Relaxed structures from a DFT study of these cases:
- Sn on Ga's site with added H near the interface of amorphous SiO2 on β-Ga2O3(-201)
- Sn on Ga's site near the interface of amorphous SiO2 on β-Ga2O3(-201)

They can include metastable forms and reference structures, such as a clean host or a free molecule. Learned potentials proposed many of the starting structures, and made any amorphous part.

A periodic cell (Ga59HO156Si33Sn, charge +2), relaxed in r2SCAN:
250
Lattice="10.5862 0 0 0.3246 10.5813 0 0 0 27.0751" pbc="T T T"
Ga 4.102 6.821 0.289
Ga 8.001 0.591 0.358
Ga 10.271 2.888 0.619
Ga 1.764 4.761 0.679
O 9.784 1.108 0.844
O 3.514 5.163 0.873
O 5.823 7.165 0.898
O 8.06 9.393 0.894
O 1.421 3.038 1.149
O 8.979 6.536 1.055
O 2.071 0.334 1.225
Ga 6.383 8.833 1.276
O 10.769 8.883 1.264
O 6.96 1.629 1.424
O 3.044 7.991 1.382
O 4.123 2.381 1.479
O 6.305 4.477 1.465
O 5.147 10.106 1.515
O 9.091 3.847 1.592
O 0.849 5.959 1.714
Ga 4.565 4.088 2.212
Ga 0.156 0.079 2.266
Ga 5.325 1.21 2.322
Ga 7.453 3.234 2.294
Ga 6.593 6.108 2.325
Ga 9.042 8.45 2.258
Ga 2.481 2.091 2.403
Ga 1.486 7.545 2.413
Ga 3.527 9.607 2.389
Ga 9.706 5.452 2.527
O 7.204 7.995 2.971
O 0.798 1.508 3.334
O 1.713 9.307 3.326
O 9.533 10.045 3.271
O 2.995 3.665 3.426
O 5.099 5.674 3.407
O 10.045 7.282 3.423
O 3.494 0.738 3.454
O 5.794 2.873 3.456
O 7.969 5.317 3.456
O 6.353 0.115 3.658
O 8.525 2.292 3.686
O 4.52 8.552 3.688
O 10.705 4.395 3.782
O 2.308 6.55 3.816
Ga 8.036 0.604 4.142
Ga 10.236 2.678 4.184
Ga 1.85 4.817 4.217
Ga 4.045 6.873 4.239
Ga 6.192 9.042 4.224
Ga 5.603 3.079 5.249
Ga 1.554 9.412 5.2
Ga 3.416 0.939 5.282
Ga 7.794 5.203 5.281
Ga 9.956 7.301 5.273
O 5.086 1.42 5.897
O 7.279 3.552 5.908
O 1.028 7.78 5.896
O 3.211 9.853 5.869
O 0.074 0.019 6.03
O 7.896 0.703 6.047
O 9.454 5.66 5.959
O 8.757 8.478 6.041
O 2.27 2.14 6.088
O 10.102 2.797 6.079
O 4.452 4.245 6.089
O 1.69 4.914 6.104
O 6.622 6.388 6.068
O 3.873 7.026 6.1
O 6.03 9.154 6.069
Ga 9.411 10.032 7.016
Ga 6.107 0.353 7.076
Ga 0.716 1.551 7.067
Ga 8.32 2.43 7.053
Ga 2.911 3.659 7.104
Ga 10.538 4.524 7.086
Ga 5.065 5.777 7.079
Ga 2.107 6.655 7.06
Ga 7.214 7.915 7.09
Ga 4.256 8.798 7.074
O 9.506 1.197 8.094
O 3.29 5.411 8.115
O 5.47 7.551 8.088
O 2.728 8.177 8.123
O 7.62 9.676 8.066
O 4.888 10.337 8.142
O 6.801 1.844 8.213
O 1.114 3.312 8.164
O 8.985 3.908 8.195
O 0.561 6.062 8.162
O 1.712 0.504 8.337
O 10.408 8.973 8.302
O 3.918 2.619 8.404
O 6.082 4.718 8.35
O 8.216 6.846 8.429
Ga 7.786 5.104 8.83
Ga 9.963 7.275 8.781
Ga 1.551 9.389 8.795
Ga 3.395 0.941 8.967
Ga 5.605 3.044 8.962
Ga 9.333 1.361 9.918
Ga 3.116 5.542 9.948
Ga 5.195 7.723 9.897
Ga 7.353 9.966 9.864
Ga 0.936 3.449 10.021
O 4.801 6.021 10.485
O 6.894 8.26 10.476
O 9.08 10.278 10.451
O 0.378 1.81 10.611
O 2.598 3.922 10.644
O 1.358 9.449 10.649
O 2.015 6.8 10.75
O 9.819 7.382 10.706
O 4.167 8.963 10.69
O 5.931 0.439 10.832
O 3.132 1.177 10.796
O 5.586 3.263 10.839
O 7.662 5.136 10.763
O 10.336 4.613 10.966
O 8.294 2.275 11.298
Sn 7.942 7.001 11.541
Ga 10.294 9.254 11.48
Ga 0.563 6.165 11.721
Ga 2.692 8.392 11.729
Ga 5.639 4.911 11.812
Ga 1.491 0.739 11.906
Ga 4.63 10.503 11.945
Ga 6.393 1.891 12.001
Ga 3.511 2.821 12.024
Ga 8.773 4.056 11.996
O 10.382 0.156 12.628
O 6.297 6.475 12.637
O 8.708 8.779 12.605
O 2.919 10.017 12.693
O 4.738 1.614 12.816
O 0.65 7.862 12.849
O 4.165 4.429 12.88
Ga 9.122 1.381 12.977
O 1.916 2.312 12.953
O 8.929 5.987 13.024
O 3.588 7.28 13.004
O 1.416 5.15 13.056
O 6.981 3.715 13.191
O 5.654 9.383 13.19
H 9.215 8.371 13.325
O 7.451 0.766 13.382
O 9.684 3.083 13.377
Ga 3.077 5.687 13.688
Ga 5.281 7.659 13.71
Ga 7.34 9.623 13.747
Ga 0.841 3.529 13.79
Si 8.394 6.569 14.538
Si 0.616 7.899 14.498
O 7.38 7.865 14.513
Si 6.973 3.854 14.862
O 0.915 9.401 14.942
O 9.762 7.321 15.037
O 1.665 6.836 15.089
O 7.781 5.251 15.235
O 4.811 7.212 15.388
O 7.659 2.538 15.519
O 5.483 3.963 15.507
O 0.708 4.197 15.483
O 9.266 0.387 15.578
O 3.132 5.138 15.678
Si 1.498 5.477 16.014
Si 0.495 10.443 16.112
O 1.132 1.154 16.308
Si 8.11 1.248 16.389
O 3.216 2.771 16.413
Si 4.171 4.063 16.436
O 6.864 0.293 16.814
Si 4.833 8.007 16.765
O 3.892 9.351 16.825
O 6.372 8.451 17.107
Si 2.111 2.002 17.32
O 0.935 5.954 17.41
O 0.497 9.527 17.427
O 8.9 1.69 17.706
O 4.466 4.54 17.951
O 4.227 7.103 17.975
Si 6.753 9.762 17.975
O 3.024 1.044 18.214
O 8.106 4.127 18.164
O 1.295 2.965 18.336
Si 3.804 10.096 18.284
O 9.12 6.421 18.7
Si 4.856 5.885 18.825
O 6.457 6.101 18.778
Si 10.736 6.273 18.805
O 5.368 10.109 18.791
Si 8.44 2.711 18.865
Si 0.982 9.206 18.951
O 8.006 9.514 18.972
Si 7.884 5.443 19.095
O 2.576 9.427 19.127
O 0.727 7.665 19.328
O 7.056 2.184 19.526
Si 0.61 3.435 19.75
O 0.513 5.049 19.77
O 10.538 10.117 19.82
O 9.707 2.806 19.855
O 4.288 5.895 20.331
Si 8.99 9.791 20.252
O 7.872 4.95 20.629
Si 6.904 1.548 21.027
O 8.057 0.434 21.084
O 1.413 3.031 21.063
O 5.439 0.902 21.224
O 9.096 8.547 21.283
O 3.279 10.303 21.717
Si 4.371 5.589 21.947
Si 7.275 4.338 22.017
O 7.3 2.719 22.061
Si 4.121 0.814 22.163
O 5.714 4.717 22.16
O 3.532 2.296 22.253
O 3.006 4.8 22.34
Si 2.322 3.337 22.365
O 0.868 8.799 22.529
Si 9.808 8.653 22.749
Si 2.146 9.785 22.823
O 4.501 6.88 22.921
O 8.251 4.909 23.159
O 1.174 0.586 23.328
O 9.253 10.003 23.477
O 9.303 7.342 23.556
O 4.606 0.448 23.659
O 1.426 3.111 23.724
O 3.058 9.187 24.014
Si 8.254 6.216 24.114
O 6.718 6.634 24.245
Si 0.885 1.735 24.399
Si 5.202 7.157 24.392
Si 4.398 9.883 24.646
O 9.889 1.607 24.737
O 5.493 8.727 24.739
Si 8.974 0.237 24.871
O 8.71 5.798 25.595
O 4.26 6.604 25.574
O 7.653 0.703 25.651
O 1.615 1.453 25.84
O 9.92 9.696 25.895
O 4.06 10.52 26.102
O 0.239 7.222 26.309
O 1.802 9.381 26.332
Si 2.24 0.188 26.656
O 10.71 4.629 26.71
Si 9.782 6.038 26.748
Si 0.369 8.779 26.678

A periodic cell (Ga59HO156Si33Sn, charge +2), relaxed in r2SCAN:
250
Lattice="10.5862 0 0 0.3246 10.5813 0 0 0 27.0751" pbc="T T T"
Ga 4.101 6.82 0.286
Ga 8 0.587 0.357
Ga 10.268 2.884 0.617
Ga 1.763 4.755 0.677
O 9.783 1.104 0.845
O 3.513 5.16 0.864
O 5.822 7.161 0.899
O 8.057 9.389 0.891
O 1.418 3.032 1.145
O 8.979 6.534 1.054
O 2.069 0.33 1.226
Ga 6.381 8.829 1.277
O 10.769 8.877 1.264
O 6.957 1.625 1.421
O 3.042 7.987 1.381
O 4.12 2.375 1.477
O 6.303 4.472 1.464
O 5.145 10.1 1.519
O 9.087 3.843 1.59
O 0.846 5.953 1.711
Ga 4.562 4.083 2.208
Ga 0.154 0.074 2.266
Ga 5.323 1.205 2.321
Ga 7.45 3.228 2.293
Ga 6.589 6.103 2.326
Ga 9.04 8.443 2.254
Ga 2.478 2.086 2.401
Ga 1.482 7.541 2.409
Ga 3.524 9.602 2.391
Ga 9.702 5.447 2.526
O 7.201 7.99 2.97
O 0.795 1.505 3.333
O 1.709 9.303 3.325
O 9.53 10.037 3.267
O 2.992 3.661 3.422
O 5.093 5.668 3.405
O 10.041 7.274 3.419
O 3.491 0.734 3.453
O 5.791 2.867 3.453
O 7.965 5.311 3.456
O 6.352 0.11 3.656
O 8.521 2.284 3.686
O 4.518 8.547 3.687
O 10.7 4.389 3.78
O 2.303 6.544 3.81
Ga 8.035 0.595 4.143
Ga 10.231 2.672 4.186
Ga 1.846 4.812 4.213
Ga 4.038 6.869 4.234
Ga 6.19 9.038 4.223
Ga 5.6 3.064 5.247
Ga 1.542 9.407 5.199
Ga 3.408 0.932 5.281
Ga 7.789 5.194 5.28
Ga 9.949 7.293 5.268
O 5.08 1.408 5.896
O 7.273 3.545 5.909
O 1.022 7.771 5.888
O 3.2 9.845 5.863
O 0.061 0.018 6.02
O 7.891 0.689 6.046
O 9.447 5.652 5.958
O 8.748 8.469 6.033
O 2.257 2.128 6.088
O 10.091 2.796 6.081
O 4.451 4.231 6.091
O 1.689 4.904 6.099
O 6.614 6.38 6.064
O 3.86 7.019 6.096
O 6.024 9.146 6.066
Ga 9.404 10.022 7.013
Ga 6.101 0.333 7.077
Ga 0.704 1.54 7.07
Ga 8.316 2.424 7.054
Ga 2.9 3.651 7.095
Ga 10.528 4.516 7.086
Ga 5.058 5.77 7.07
Ga 2.1 6.651 7.056
Ga 7.208 7.906 7.085
Ga 4.238 8.793 7.068
O 9.502 1.198 8.091
O 3.292 5.404 8.112
O 0.564 6.046 8.15
O 5.452 7.54 8.073
O 2.712 8.175 8.128
O 7.612 9.651 8.072
O 4.872 10.326 8.131
O 6.796 1.829 8.187
O 1.102 3.305 8.164
O 8.966 3.91 8.211
O 1.694 0.489 8.343
O 10.405 8.959 8.279
O 3.902 2.608 8.392
O 6.07 4.719 8.363
O 8.213 6.839 8.425
Ga 9.966 7.262 8.761
Ga 1.528 9.38 8.828
Ga 5.6 3.022 8.914
Ga 7.77 5.111 8.854
Ga 3.38 0.929 8.955
Ga 9.335 1.351 9.922
Ga 3.114 5.526 9.939
Ga 5.161 7.726 9.869
Ga 7.386 9.9 9.889
Ga 0.92 3.442 10.019
O 9.107 10.268 10.428
O 4.796 6.029 10.505
O 6.854 8.192 10.474
O 0.378 1.804 10.616
O 2.592 3.909 10.634
O 2.028 6.789 10.734
O 9.867 7.324 10.667
O 4.136 8.956 10.68
O 1.307 9.449 10.683
O 5.933 0.393 10.802
O 3.124 1.164 10.787
O 5.611 3.207 10.79
O 7.598 5.186 10.818
O 10.31 4.598 10.968
O 8.291 2.283 11.305
Sn 8.035 7.066 11.555
Ga 10.246 9.242 11.602
Ga 5.641 4.844 11.704
Ga 0.569 6.156 11.693
Ga 2.644 8.4 11.715
Ga 1.479 0.726 11.907
Ga 4.63 10.498 11.914
Ga 6.412 1.824 11.964
Ga 3.501 2.8 12.015
Ga 8.758 4.065 12.025
O 8.67 8.726 12.498
O 10.386 0.179 12.666
O 2.933 10.012 12.695
O 4.751 1.61 12.783
O 4.182 4.42 12.832
O 6.198 6.439 12.758
O 0.677 7.854 12.833
Ga 9.119 1.392 13.009
O 1.917 2.304 12.956
O 1.423 5.137 13.026
O 8.909 5.976 13.045
O 3.562 7.29 12.992
O 6.988 3.765 13.202
O 5.707 9.418 13.159
O 7.455 0.752 13.369
O 9.683 3.093 13.397
H 6.553 5.973 13.531
Ga 3.083 5.668 13.646
Ga 7.473 9.537 13.629
Ga 0.845 3.528 13.79
Ga 5.118 7.847 13.782
Si 0.61 7.907 14.478
O 7.409 7.857 14.535
Si 8.471 6.62 14.569
Si 6.994 3.859 14.877
O 0.915 9.405 14.937
O 1.703 6.855 15.047
O 9.837 7.261 15.127
O 7.752 5.299 15.211
O 4.804 7.26 15.427
O 7.684 2.549 15.522
O 5.497 3.968 15.507
O 0.728 4.225 15.472
O 9.267 0.394 15.584
O 3.155 5.148 15.644
Si 1.52 5.512 15.986
Si 0.501 10.452 16.104
O 1.14 1.167 16.293
Si 8.12 1.255 16.403
O 3.219 2.786 16.407
Si 4.177 4.074 16.427
Si 4.84 8.045 16.816
O 6.865 0.336 16.86
O 3.894 9.383 16.854
O 6.376 8.484 17.145
Si 2.107 2.02 17.312
O 0.976 5.981 17.394
O 0.514 9.553 17.429
O 8.926 1.707 17.709
O 4.466 4.561 17.939
O 4.23 7.125 18.005
Si 6.756 9.8 18.008
O 3.017 1.076 18.224
O 8.104 4.131 18.161
O 1.287 2.983 18.322
Si 3.803 10.132 18.312
O 9.134 6.423 18.672
Si 4.865 5.893 18.829
O 6.465 6.109 18.769
Si 10.754 6.29 18.78
O 5.366 10.144 18.82
Si 8.453 2.72 18.869
Si 0.987 9.226 18.953
O 8.006 9.536 19.001
Si 7.895 5.454 19.085
O 2.579 9.455 19.149
O 0.73 7.682 19.316
O 7.074 2.183 19.535
Si 0.62 3.457 19.743
O 0.528 5.071 19.752
O 10.545 10.133 19.826
O 9.716 2.831 19.862
O 4.301 5.889 20.335
Si 9.003 9.806 20.27
O 7.883 4.971 20.622
Si 6.927 1.56 21.042
O 8.083 0.449 21.11
O 1.427 3.057 21.055
O 5.466 0.908 21.25
O 9.113 8.555 21.291
O 3.305 10.306 21.724
Si 7.294 4.357 22.014
Si 4.386 5.595 21.953
O 7.323 2.739 22.063
Si 4.138 0.825 22.174
O 3.543 2.306 22.236
O 5.731 4.729 22.167
Si 2.334 3.346 22.361
O 3.021 4.808 22.352
O 0.889 8.801 22.529
Si 9.83 8.659 22.754
Si 2.164 9.79 22.824
O 4.514 6.892 22.919
O 8.273 4.928 23.152
O 1.186 0.591 23.32
O 9.278 10.01 23.481
O 9.324 7.352 23.567
O 4.602 0.476 23.68
O 1.44 3.113 23.72
O 3.071 9.196 24.02
Si 8.268 6.228 24.115
O 6.732 6.646 24.24
Si 0.902 1.737 24.397
Si 5.216 7.17 24.389
O 9.909 1.609 24.747
O 5.511 8.742 24.728
Si 4.409 9.892 24.654
Si 8.988 0.242 24.876
O 7.665 0.711 25.648
O 8.713 5.801 25.596
O 4.273 6.62 25.57
O 1.638 1.451 25.834
O 9.92 9.694 25.901
O 4.071 10.508 26.117
O 0.245 7.219 26.311
O 1.803 9.38 26.33
Si 2.247 0.184 26.658
O 10.709 4.624 26.708
Si 9.785 6.036 26.749
Si 0.372 8.776 26.678

A periodic cell (Ga59HO156Si33Sn, charge +2), relaxed in r2SCAN:
250
Lattice="10.5862 0 0 0.3246 10.5813 0 0 0 27.0751" pbc="T T T"
Ga 4.112 6.826 0.29
Ga 8.013 0.587 0.363
Ga 10.284 2.883 0.617
Ga 1.775 4.759 0.672
O 9.797 1.103 0.845
O 3.527 5.163 0.861
O 5.836 7.163 0.898
O 8.072 9.389 0.898
O 1.436 3.034 1.139
O 8.985 6.526 1.053
O 2.079 0.329 1.226
Ga 6.396 8.829 1.28
O 10.777 8.875 1.266
O 6.973 1.627 1.427
O 3.056 7.991 1.384
O 4.137 2.379 1.478
O 6.319 4.473 1.464
O 5.161 10.103 1.516
O 9.106 3.84 1.594
O 0.862 5.956 1.71
Ga 4.578 4.088 2.208
Ga 0.172 0.075 2.268
Ga 5.338 1.207 2.322
Ga 7.466 3.23 2.296
Ga 6.608 6.104 2.323
Ga 9.054 8.449 2.263
Ga 2.494 2.091 2.399
Ga 1.496 7.542 2.411
Ga 3.542 9.604 2.389
Ga 9.72 5.447 2.524
O 7.218 7.99 2.972
O 0.814 1.509 3.331
O 1.727 9.304 3.326
O 9.548 10.043 3.272
O 3.512 0.735 3.449
O 3.008 3.665 3.42
O 5.11 5.672 3.402
O 10.059 7.277 3.42
O 5.81 2.869 3.456
O 7.983 5.311 3.456
O 6.369 0.109 3.659
O 8.54 2.288 3.688
O 4.537 8.549 3.688
O 10.72 4.393 3.782
O 2.321 6.547 3.811
Ga 8.051 0.601 4.146
Ga 10.251 2.676 4.184
Ga 1.865 4.816 4.215
Ga 4.058 6.871 4.237
Ga 6.209 9.037 4.228
Ga 5.635 3.066 5.25
Ga 1.575 9.398 5.202
Ga 3.447 0.923 5.277
Ga 7.816 5.198 5.281
Ga 9.974 7.296 5.27
O 5.112 1.409 5.898
O 7.306 3.548 5.911
O 1.047 7.767 5.893
O 3.233 9.842 5.865
O 0.094 0.011 6.02
O 7.918 0.701 6.05
O 9.477 5.654 5.957
O 8.774 8.474 6.036
O 2.302 2.12 6.087
O 10.128 2.79 6.081
O 4.485 4.233 6.088
O 1.721 4.904 6.105
O 6.641 6.383 6.066
O 3.885 7.016 6.099
O 6.048 9.148 6.071
Ga 9.431 10.025 7.011
Ga 6.13 0.349 7.088
Ga 0.746 1.528 7.055
Ga 8.343 2.428 7.062
Ga 2.947 3.642 7.091
Ga 10.562 4.516 7.08
Ga 5.09 5.77 7.073
Ga 2.129 6.651 7.067
Ga 7.228 7.916 7.088
Ga 4.267 8.791 7.079
O 9.537 1.186 8.086
O 1.156 3.289 8.139
O 3.334 5.397 8.114
O 5.472 7.537 8.083
O 2.736 8.18 8.124
O 7.644 9.676 8.07
O 4.906 10.33 8.137
O 6.823 1.846 8.212
O 9.008 3.911 8.197
O 0.587 6.049 8.159
O 10.434 8.963 8.291
O 1.726 0.487 8.357
O 3.945 2.614 8.419
O 6.107 4.716 8.368
O 8.238 6.844 8.405
Ga 7.81 5.114 8.833
Ga 9.979 7.27 8.758
Ga 1.56 9.374 8.848
Ga 3.419 0.926 8.971
Ga 5.635 3.038 8.984
Ga 9.389 1.28 9.911
Ga 3.241 5.5 9.945
Ga 5.207 7.716 9.895
Ga 7.395 9.941 9.886
Ga 1.021 3.383 9.978
O 6.91 8.222 10.414
O 4.892 6.009 10.537
O 9.133 10.222 10.451
O 0.413 1.785 10.613
O 2.64 3.918 10.654
O 2.142 6.807 10.686
O 9.873 7.279 10.689
O 4.178 8.972 10.672
O 1.327 9.417 10.705
O 5.955 0.432 10.824
O 3.148 1.172 10.8
O 7.753 5.165 10.797
O 5.625 3.275 10.865
O 10.414 4.567 10.88
O 8.31 2.23 11.244
Ga 0.675 6.149 11.517
Sn 7.986 7.062 11.568
Ga 10.265 9.208 11.644
Ga 2.719 8.411 11.733
Ga 8.855 3.951 11.794
Ga 1.504 0.722 11.91
Ga 5.69 4.895 11.92
Ga 4.66 10.495 11.945
Ga 6.402 1.875 12.009
Ga 3.534 2.82 12.04
O 8.678 8.679 12.555
O 10.398 0.183 12.669
O 6.398 6.473 12.717
O 2.947 10.023 12.707
O 4.746 1.61 12.821
O 0.647 7.837 12.846
O 1.924 2.322 12.949
O 4.126 4.459 12.897
Ga 9.127 1.384 13.022
O 1.335 5.205 13.02
O 3.625 7.289 12.989
O 5.708 9.375 13.147
O 6.916 3.727 13.213
O 8.946 5.92 13.192
O 9.678 3.118 13.305
O 7.456 0.774 13.362
H 9.901 5.86 13.385
Ga 7.452 9.567 13.609
Ga 3.029 5.734 13.686
Ga 5.307 7.687 13.737
Ga 0.843 3.535 13.757
Si 0.54 7.915 14.488
O 7.342 7.936 14.625
Si 8.308 6.653 14.705
Si 6.911 3.875 14.879
O 0.836 9.413 14.939
O 1.636 6.865 15.06
O 9.757 7.252 15.137
O 7.672 5.296 15.299
O 0.654 4.247 15.425
O 4.779 7.234 15.399
O 7.623 2.565 15.521
O 5.421 3.958 15.524
O 9.206 0.413 15.57
O 3.082 5.158 15.671
Si 1.452 5.511 15.993
Si 0.43 10.462 16.108
O 1.07 1.173 16.296
Si 8.054 1.269 16.397
O 3.139 2.792 16.404
Si 4.106 4.074 16.44
Si 4.794 8.026 16.78
O 3.848 9.367 16.833
O 6.811 0.333 16.856
O 6.324 8.471 17.15
Si 2.046 2.015 17.317
O 0.885 5.964 17.392
O 0.442 9.553 17.425
O 8.871 1.706 17.702
O 4.392 4.549 17.957
O 4.176 7.113 17.978
Si 6.701 9.793 18.003
O 2.962 1.06 18.207
O 8.066 4.129 18.166
O 1.234 2.979 18.332
Si 3.753 10.115 18.29
O 9.063 6.435 18.672
Si 4.803 5.892 18.824
O 6.405 6.093 18.762
Si 10.681 6.289 18.785
O 5.31 10.14 18.81
Si 8.405 2.715 18.868
Si 0.932 9.222 18.946
O 7.952 9.537 19.002
Si 7.837 5.45 19.086
O 2.525 9.442 19.127
O 0.672 7.678 19.307
O 7.026 2.181 19.533
Si 0.561 3.456 19.751
O 0.453 5.069 19.755
O 10.496 10.131 19.823
O 9.664 2.815 19.866
O 4.252 5.904 20.335
Si 8.954 9.804 20.269
O 7.837 4.972 20.623
Si 6.885 1.557 21.04
O 8.042 0.449 21.111
O 1.368 3.071 21.065
O 5.428 0.896 21.242
O 9.073 8.554 21.291
O 3.268 10.301 21.711
Si 7.252 4.354 22.015
Si 4.347 5.601 21.95
O 7.278 2.737 22.063
Si 4.095 0.827 22.157
O 3.504 2.311 22.195
O 5.69 4.728 22.162
Si 2.299 3.351 22.357
O 2.984 4.814 22.353
O 0.859 8.798 22.52
Si 9.799 8.656 22.75
Si 2.134 9.786 22.817
O 4.49 6.894 22.917
O 8.236 4.922 23.15
O 1.16 0.588 23.315
O 9.254 10.007 23.483
O 9.3 7.345 23.56
O 4.549 0.499 23.671
O 1.426 3.108 23.727
O 3.044 9.196 24.014
Si 8.248 6.221 24.115
O 6.713 6.644 24.25
Si 0.887 1.73 24.399
Si 5.201 7.181 24.381
Si 4.386 9.897 24.638
O 9.894 1.607 24.75
O 5.5 8.758 24.685
Si 8.977 0.237 24.878
O 8.709 5.791 25.591
O 4.262 6.647 25.572
O 7.657 0.702 25.658
O 1.628 1.439 25.832
O 9.923 9.693 25.899
O 4.066 10.499 26.112
O 0.238 7.217 26.306
O 1.804 9.371 26.336
Si 2.245 0.177 26.659
O 10.716 4.624 26.706
Si 9.783 6.03 26.744
Si 0.37 8.772 26.679
